Calculated properties

Q: What does SCAN give for CsCrAsPTe7 (space group P1) (remark: doubtful: it includes the strain energy of another functional's geometry)?
A: The ΔH_mix relative to CsCrP2Te7 (C2) and CsCrAs2Te7 (C2) is 0.411 meV atom⁻¹.